Ta2NbIr (Fm-3m) by r²SCAN → Bader partial charge averaged over Ta sites 0.96 e, Bader partial charge averaged over Nb sites 0.14 e, Bader partial charge averaged over Ir sites -2.05 e